Computed values

Within DFT-r2SCAN, CsFe6Co14As6 [P-3m1] is found to have a net moment of 1.48 μB/atom.
Gd2CaO4 [Fd-3m] was studied in DFT-r2SCAN, where its net moment equals 0.00 μB/atom.
Ru4CdPb3O14 [Pmna] was studied in DFT-r2SCAN (remark: the magnetic order is undecided), where its net moment equals 0.02 μB/atom.
Ge28Sb3 [R3m] was studied in r2SCAN+rVV10, where its net moment equals 0.00 μB/atom.
Within DFT-r2SCAN, AgGdGe28Te6Se24 [Pm] (remark: the magnetic order is undecided) is found to have a net moment of 0.12 μB/atom.
Bi24O39B2 [R3] was studied in DFT-r2SCAN, where its net moment equals 0.00 μB/atom.
Ga2Ge2AsTe [R-3m] was studied in r2SCAN+rVV10, where its net moment equals 0.00 μB/atom.
Sn2BF7 [Pnma] was studied in DFT-r2SCAN, where its net moment equals 0.00 μB/atom.
Cs2TeSe4 [C2] was studied in r2SCAN+rVV10, where its net moment equals 0.00 μB/atom.
Sc2Sn3Br12 [P21/m] was studied in r2SCAN+rVV10, where its net moment equals 0.00 μB/atom.
Within DFT-PBEsol, AlCuMgLi [F-43m] is found to have a net moment of 0.00 μB/atom.
Ti13Sc3C8 [R-3m] was studied in DFT-r2SCAN, where its net moment equals 0.00 μB/atom.
Within DFT-r2SCAN, RuDySiB [P212121] (remark: 4f moments left out) is found to have a net moment of 0.00 μB/atom.
Within DFT-r2SCAN, ReCr4B3 [I4/mcm] is found to have a net moment of 0.00 μB/atom.
Within r2SCAN+rVV10, PbIn2S4 [Pnma] is found to have a net moment of 0.00 μB/atom.
GaTi4Ge3Sb3Te [P-4m2] was studied in DFT-r2SCAN, where its net moment equals 0.00 μB/atom.
Within r2SCAN+rVV10, Y5SiTe4 [C2/m] is found to have a net moment of 0.00 μB/atom.
YSmGe2 [Pmn21] was studied in DFT-PBEsol (remark: 4f moments left out), where its net moment equals 0.00 μB/atom.
SnLi2I4 [R-3m] was studied in r2SCAN+rVV10, where its net moment equals 0.00 μB/atom.
Within r2SCAN+rVV10, BaGe(BO3)2 [R-3c] is found to have a net moment of 0.00 μB/atom.
Within DFT-r2SCAN, Al2BeB2 [Cmmm] is found to have a net moment of 0.00 μB/atom.
KMn4Se8 [R-3m] was studied in DFT-r2SCAN, where its net moment equals 1.00 μB/atom.
LiGeSi3As4 [C2/m] was studied in r2SCAN+rVV10, where its net moment equals 0.00 μB/atom.
Within DFT-HSE06, CuRb2AsSe4 [I-4] is found to have a net moment of 0.00 μB/atom.
Within DFT-r2SCAN, Na3GaP2 [Ibam] is found to have a net moment of 0.00 μB/atom.
Hf4CuAu3 [Pmm2] was studied in DFT-PBEsol, where its net moment equals 0.00 μB/atom.
FeMn2TiHfSi [Cmc21] was studied in DFT-r2SCAN, where its net moment equals 0.82 μB/atom.
Within r2SCAN+rVV10, NbTa3S6 [P6322] is found to have a net moment of 0.00 μB/atom.
Pt4Si [Cmmm] was studied in DFT (LDA), where its net moment equals 0.00 μB/atom.
Within MS2, Y3Pt4 [R-3] is found to have a net moment of 0.00 μB/atom.
Within r2SCAN+D4, Ge4Se3S [Pm] is found to have a net moment of 0.00 μB/atom.
Mo16Co16Ga15 [I-43m] was studied in DFT-r2SCAN, where its net moment equals 0.00 μB/atom.